Computed values

Task: estimate the r2SCAN+rVV10 result for Ba2Ag2AsP in P-6m2.
Answer: bulk modulus 56 GPa